DFT results

bare W(110) versus amorphous Si3N4 with 4.3 NH2 and 4.3 NH per nm², initial uptake of tetrakis(ethylmethylamido)hafnium with no inhibitor, precursor at 10 Pa by transition-state theory on optB88-vdW//r2SCAN+rVV10 (no better than guessing on published processes) (remark: r2SCAN+rVV10 missed its lab check on sticking probabilities; first steps on ideal surfaces, not a film's selectivity; one patch of a glass that a learned potential made; the slab has a lower form; this approach missed its lab check on selectivity; uptake on W(110) may be too high) => log10 of the relative uptake rate on W(110) versus Si$_{3}$N$_{4}$ at 150 °C 0.0, log10 of the relative uptake rate on W(110) versus Si$_{3}$N$_{4}$ at 250 °C 0.3, log10 of the relative uptake rate on W(110) versus Si$_{3}$N$_{4}$ at 350 °C 1.3